First-principles data

We ran r2SCAN+rVV10 on one Ir atom on free-standing monolayer 1H-WSe2 with one W vacancy (at the transition state for passing through) and found that its height above the sheet's mid-plane is 2.12 Å, its Bader charge of Ir is 0.03 e, its Hirshfeld moment of Ir is 0.50 μB, its net spin moment is 3 μB, its shortest Ir-Se distance is 2.29 Å and its deformation energy of the sheet is 0.79 eV.

We ran r2SCAN+rVV10 on one K adatom on free-standing monolayer h-BN carrying a single Stone-Wales defect (at the energy maximum along the penetration reaction coordinate) (remark: the atom heals the defect) and found that its height above the sheet's mid-plane is -0.02 Å, its Bader charge of K is 0.76 e, its Hirshfeld moment of K is 0.09 μB, its net spin moment is 1 μB, its shortest K-B distance is 2.32 Å and its shortest K-N distance is 2.33 Å.

When Cs single atom + 2 V_S (adjacent, both top layer) in free-standing 1H-MoS2 monolayer (at the energy maximum along the penetration reaction coordinate) is calculated with r2SCAN+rVV10, the height above the sheet's mid-plane is -0.90 Å, the Bader charge of Cs is 0.60 e, the Hirshfeld moment of Cs is 0.05 μB, the net spin moment is 1 μB, the shortest Cs-Mo distance is 2.64 Å and the shortest Cs-S distance is 2.66 Å.

We ran r2SCAN+rVV10 on Mn adatom on free-standing 1L 1H-WS2 with a V_W + 3V_S defect complex of adjacent sites, cut from the upper face (landing site for approach from below) (remark: this method missed its lab check) and found that its height above the sheet's mid-plane is -0.26 Å.